r²SCAN gives Ga5P2As3 [Imm2] (remark: without LO-TO splitting) a highest Γ-point phonon frequency of 370 cm^-1.
SevenNet-l3i5 (machine-learned potential) gives cubic PtAg3 [Pm-3m, No. 221] (8 GPa) a cell volume per atom of 16 Å³/atom.
PET-OMat-S (machine-learned potential) gives trigonal Sc2Ir3Zn [P-3m1, No. 164] a cell volume per atom of 16 Å³/atom.
GGA-PBEsol predicts that hexagonal ZrNi2Cu3 [P6/mmm, No. 191] has a resistivity ρ at 300 K of 15 micro-ohm cm.
r²SCAN gives monoclinic CdHg2BeS4 [Cm, No. 8] a ΔEf of -0.6 eV/atom.
GGA-PBEsol gives tetragonal LaCu4Zn2 [I4/mmm, No. 139] a mean density of states in a window of roughly ±0.2 eV centred on EF of 0.416 states/eV per atom, an isotropic shear modulus μ (Hill approximation) of 43.62 GPa, a Hill-averaged Young's modulus of 115.1 GPa, an elastic stiffness coefficient c11 of 180.6 GPa, an elastic stiffness coefficient c12 of 81.55 GPa and an elastic stiffness coefficient c13 of 60.00 GPa.
PET-MAD-S 1.6 (machine-learned potential) predicts that tetragonal Li3InAl2Se6 [I-4, No. 82] has a cell volume per atom of 24 Å³/atom.
GGA-PBEsol gives YRhAuCu [Pmmm] (remark: without LO-TO splitting) a highest Γ-point phonon frequency of 204 cm^-1.
r²SCAN gives cubic Cs2TiTeO6 [Fm-3m, No. 225] a cell volume per atom of 14 Å³/atom.
DSH gives tetragonal NaMg2AlS4 [I-42m, No. 121] (under biaxial strain of +1.2% in the (100) plane) a theoretical Eg^dir of 5.536 eV.
AM05 gives cubic ZrRuSe [F-43m, No. 216] a cell volume per atom of 18 Å³/atom.
GGA-PBEsol predicts that MgCdSn2P4 [I-4] has a compression modulus of 63 GPa.